First-principles data

Crystal; Case; Method; net magnetization [μ_B/atom]
Ti2CO; thin (110)-oriented layer, thickness ≈ 8 Å, Mn substituted for the outermost Ti; DFT (r2SCAN); 0.89